At the HSE06 on r²SCAN geometries level, a Zn atom (bonded to 4 O; to 5 O without the defect; 2.48 Å from the defect) at interstitial H (charge -1; as H on metal; nearest metals Zn at 1.6 Å, Zn at 1.7 Å, Zn at 2.5 Å, Zn at 3.0 Å and Ga at 3.0 Å) in amorphous oxide of Ga and Zn in the atomic ratio 1:5 (remark: such values missed their lab check; a learned potential made the glass; usually not the lowest form at this charge; includes a lasting rearrangement of the glass; the sign means little, as η is near 1) shows a ⁶⁷Zn quadrupole coupling constant (C_Q) of -11.9 MHz.
At the DFT-HSE06 level, the (Hf(Al) + Sc(Al)) complex in AlN (charge -1, spin 1, about Cs symmetry, nucleus: Al with 4 N at 1.80 to 1.91 Å, 3.2 Å from the atom with the most spin, mean of 2 alike) shows a ²⁷Al nuclear quadrupole coupling constant (NQCC) of -4.58 MHz, a nuclear quadrupole coupling asymmetry η of 0.87, an atomic spin population (Voronoi partitioning) of 0.014 electrons, a s-projected spin magnetization within the atom's PAW sphere of 0.003 electrons, a p-orbital spin population in the atom's PAW sphere of 0.004 electrons and an atomic d spin population ρ_d (PAW sphere) of 0.002 electrons.